Simulation summary

LDA run on Mo2W in I4/mmm, (001) surface plane, 4.7 Å thick finished: work function = 4.39 eV
PET-OMat-S (machine-learned potential) run on TiNiSi4 in R-3m finished: volume = 14.8 Å³ per atom
PET-OMat-S (machine-learned potential) run on Co2Cu in P2/m, (001) surface plane, 6.1 Å thick finished: surface energy = 1.69 J/m²
LDA run on chalcopyrite CuInS2, (110) surface plane, 7.8 Å thick finished: ionization energy = 5.38 eV; vs observed: CuInS2 (I-42d): ionisation energy 5.05 eV
PBE run on B2 GaCo in Pm-3m finished: density of states within about 0.2 eV of the Fermi level = 0.632 states/eV per atom, mean Fermi velocity = 2.519 10⁵ m/s
PBEsol run on Ru2TaTi in P4/mmm finished: volume = 14.8 Å³ per atom
r2SCAN+SOC run on PbSn4 in I-4m2, (100) surface plane, 7.0 Å thick (remark: doubtful: it includes the strain energy of another functional's geometry) finished: surface energy = 0.52 J/m²
PBE run on LuF3 in P-3m1, (10-10) surface, 10.1 Å film finished: mean distance to the nearest neighbour = 2.189 Å, distance between the film's outermost nuclei = 8.931 Å, shortest distance between two atoms = 2.126 Å
rVV10 run on N3NbTiV in C2 finished: density of states within about 0.4 eV of the Fermi level = 0.572 states/eV per atom
PBEsol run on Al7Cu in Pmmm finished: lattice constant a = 2.816 Å, lattice constant b = 3.891 Å, lattice constant c = 11.30 Å
r2SCAN+rVV10 run on Hf2N3Ti in Immm, (010) surface plane, 6.7 Å thick finished: theoretical band gap = 0.00 eV
PBEsol run on Hg4S3Te in P-43m finished: density = 7.699 g/cm³, mean distance to the nearest neighbour = 2.599 Å, lattice constant a = 6.049 Å, mean distance from Te to its 4 nearest neighbours = 2.760 Å, mean distance from S to its 4 nearest neighbours = 2.576 Å